Computed values

Task: estimate the PBEsol on HSE06 geometries result for H at an interstitial site adjacent to substitutional Ge in diamond cubic Si (Fd-3m) (charge 0, spin 1/2, about C3v symmetry, nucleus: Si with 4 Si at 2.33 to 2.36 Å, 3.52 Å from the atom with the most spin, mean of 3 alike) (remark: this charge is never the stable one; probably depends on the cell's size; rough, as it's sensitive to the k-mesh; the isotropic part lacks core polarization).
Answer: isotropic ²⁹Si hyperfine coupling a -6.43 MHz and axial ²⁹Si hyperfine coupling b (A∥ = a + 2b) 0.26 MHz